Simulation summary

Within PBEsol on HSE06 geometries, a Ge dangling bond (backed by two Ge and one O) (charge -1; 0.3 Å into the Ge from the interface; nearest its centre are Ge at 0.0 Å, O at 1.8 Å and Ge at 2.6 Å) in a stack of GeO2 on Ge(001) (remark: atoms' shifts narrowly missed their lab check; one small model of the interface) is found to have a defect-induced Ge 2p XPS binding energy shift in the initial-state approximation, averaged over the 2 atoms forming the lower-valued of 2 sets located 4.2 Å from the center of the defect of -0.28 eV, a change in Ge 2p binding energy on introducing the defect (initial-state model, single atom, higher in value of 2 kinds of site 4.2 Å from the defect centre) of -0.16 eV and a defect-induced Ge 2p core-level binding-energy shift without final-state effects, for an individual atom 4.3 Å from the defect centre of -0.29 eV.